Computed values

crystal & symmetry & system & theory & remark & result \\
\hline
ordered Hf$_{0.5}$Zr$_{0.5}$O$_{2}$ & Pc & substitutional Al impurity at the Hf site (Al$_{Hf}$), net spin 1 μB at charge 0 and 0 μB at charge -1 & HSE06 & the same atoms are lower as another defect; from an extrapolated curve; such barriers missed their lab check, and real ones can be far lower & Marcus activation energy for electron capture by the defect in charge state 0 1.82 eV \\
tetragonal SrTiO3 & I4/mcm & Ir on Ti's site, net spin 2 μB at charge +1 and 1 μB at charge 0 & r²SCAN & the carrier changes its orbital on the way; depends on the cell's size; may include a distortion of the host itself; such barriers missed their lab check, and real ones can be far lower & Marcus activation energy for electron capture by the defect in charge state +1 0.07 eV; hole capture barrier from Marcus theory (initial charge state 0) 0.05 eV \\
hexagonal lanthana & P-3m1 & substitutional C impurity at the La site (C$_{La}$), net spin 1 μB at charge -2 and 2 μB at charge -3, in a metastable form at charge -2 & r²SCAN & one charge is never the lowest (negative U); the same atoms are lower as another defect; the carrier changes its orbital on the way; the host also self-traps holes; such barriers missed their lab check, and real ones can be far lower & hole capture barrier from Marcus theory (initial charge state -3) 0.58 eV \\
4H-silicon carbide & - & C-on-Si antisite paired with a substitutional F impurity at the C site (C$_{Si}$–F$_{C}$), on the hexagonal site of Si and the quasi-cubic site of C, net spin 1 μB at charge +2 and 0 μB at charge +1 & HSE06 & may be a broken-symmetry spin state; other motions may carry the capture; one vibration describes it poorly; such barriers missed their lab check, and real ones can be far lower & Marcus activation energy for electron capture by the defect in charge state +2 0.48 eV \\
monoclinic ZrO2 & P21/c & interstitial C, net spin 1 μB at charge -3 and 0 μB at charge -4, in a metastable form at charge -4 & HSE06 & one charge is never the lowest (negative U); the same atoms are lower as another defect; the host also self-traps holes; such barriers missed their lab check, and real ones can be far lower & hole capture barrier from Marcus theory (initial charge state -4) 1.55 eV \\
α-aluminum oxide & R-3c & substitutional vanadium impurity at the Al site, net spin 1 μB at charge +1 and 2 μB at charge 0 & HISS & such barriers missed their lab check, and real ones can be far lower & hole capture barrier from Marcus theory (initial charge state 0) 0.45 eV \\
α-quartz SiO2 & P3221 & P on Si's site next to interstitial H, net spin 0 μB at charge 0 and 1 μB at charge -1 & HSE06 & one charge is never the lowest (negative U); one vibration describes it poorly; from an extrapolated curve; such barriers missed their lab check, and real ones can be far lower & Marcus activation energy for electron capture by the defect in charge state 0 0.48 eV; hole capture barrier from Marcus theory (initial charge state -1) 1.90 eV \\
wurtzite aluminum nitride & - & substitutional Si impurity at the Al site paired with a N vacancy (Si$_{Al}$–V$_{N}$), net spin 0 μB at charge +2 and 1 μB at charge +1 & HSE06 & the pair isn't bound at some charges; such barriers missed their lab check, and real ones can be far lower & Marcus activation energy for electron capture by the defect in charge state +2 0.64 eV; hole capture barrier E$_{b}$ (classical, CCD, initial charge state q = +1) 1.87 eV; hole capture barrier from Marcus theory (initial charge state +1) 1.36 eV \\